DFT results

Compound  Space group  System  Functional  Remark  Result
NbW5  P-1  -  SevenNet-0 (machine-learned potential)  -  mean atomic volume 16 Å^3/atom
AuIrS2  R-3m  under uniaxial strain of -2% in the [0001] direction  HSE06 hybrid DFT  -  calculated smallest direct gap 2.711 eV; E(ε) − E(0) 6.567 meV per atom; uniaxial stress σ (positive in tension) -5.446 GPa
WRh2Al  I4/mmm  -  DFT-LDA  doubtful: it includes the strain energy of another functional's geometry  E_form -0.4 eV atom⁻¹
RbLi2CuS2  I4/mmm  -  DFT (PBEsol)  -  E_form -1.0 eV atom⁻¹
ZrCr2  Fd-3m  constrained to the NbCr2 lattice  LAK  -  total magnetic moment per atom 0.0 μB per atom
Sc3Sb2S  Immm  constrained to the Sc3As2S lattice  r2SCAN meta-GGA  -  average nearest-neighbour interatomic distance 2.627 Å; mean bond length between the Sb site and its 6 nearest neighbours 2.753 Å
AuSb  Cmcm  -  DFT (PBEsol)  -  DOS within ~0.2 eV of EF 0.370 states/eV per atom; average vF 8.280 10⁵ m/s
FeSi-type ruthenium monosilicide  P213  +2.25% (001) biaxial strain, out-of-plane dimension fixed  DFT (PBEsol)  -  E(ε) − E(0) 18.99 meV per atom; mean in-plane normal stress in the tension-positive convention 9.932 GPa
Co4HfTaSi4  Cmmm  -  HSE06 hybrid DFT  -  DOS within ~0.2 eV of EF 0.287 states/eV per atom
Tl4Pt2S2TeSe  Cm  -  PET-OMAD-S (machine-learned potential)  -  minimum optical phonon frequency ω_min at the Γ point (imaginary modes negative) 13.91 1/cm
FeAsF6  R-3  -  r2SCAN+rVV10  not the ground state  harmonic average of the effective mass of holes over crystal directions 1.092 m₀; max. atomic spin moment ms 4.151 μB
In2GaAlP4  P3m1  P = 6 GPa  GFN1-xTB (tight binding)  -  mean atomic volume 22 Å^3/atom
RhCu2Al  I4/mmm  -  r2SCAN+rVV10  -  mean atomic volume 13 Å^3/atom
TlNaCdO2  C2/m  -  HSE06 hybrid DFT  -  mean atomic volume 18 Å^3/atom
WSiC2  R3m  -  DFT-LDA  -  DOS within ~0.2 eV of EF 0.389 states/eV per atom; average vF 3.462 10⁵ m/s
LiCaSb  P4/nmm  -  PET-MAD-S 1.6 (machine-learned potential)  -  E_form -1.1 eV atom⁻¹